V_O near the amorphous-Al2O3/ZnO(11-20) interface, 3.5 Å inside amorphous Al2O3 from interface 2, site coordinated by 3 Al, Fermi level at the valence band maximum of ZnO, relative to O2 molecules
functional: r²SCAN
remark: one site in one model; not checked against measurements
formation energy (charge 0): 6.69 eV

dissociation of adsorbed SiH2OH into adsorbed SiHOH and H on Mo/Si-terminated tetragonal MoSi2(110)
functional: harmonic transition-state theory on RPBE//rev-vdW-DF2
log10 of the forward rate constant in s⁻¹ (200 °C): 5.4
log10 of the forward rate constant in s⁻¹ (300 °C): 6.8
log10 of the forward rate constant in s⁻¹ (400 °C): 7.8
log10 of the backward rate constant in s⁻¹ (300 °C, per site at unit coverages): 5.4

beta-Ga2O3, complex of a tin-on-gallium substitution and a beryllium-on-gallium substitution, charge +1, spin 1/2, on the Ga site with 4 O at a mean 1.84 Å and the Ga site with 6 O at a mean 2.00 Å, about Cs symmetry, nucleus: Sn with 6 O at 2.02 to 2.09 Å, part of the defect, 3.58 Å from the atom with the most spin
functional: HSE
remark: the isotropic part lacks core polarization
principal ¹¹⁹Sn hyperfine value (smallest in size): -0.82 MHz
principal ¹¹⁹Sn hyperfine value (middle in size): 0.82 MHz
principal ¹¹⁹Sn hyperfine value (largest in size): 1.05 MHz

baddeleyite-type HfO2, complex of copper at an interstitial site and a calcium-on-hafnium substitution, charge -1, atom: Cu with 4 O at 1.88 to 2.37 Å, 3 Hf at 2.63 to 2.84 Å and 1 Ca at 2.68 Å, part of the defect
functional: r²SCAN
Bader charge of Cu (ground state): 0.63 e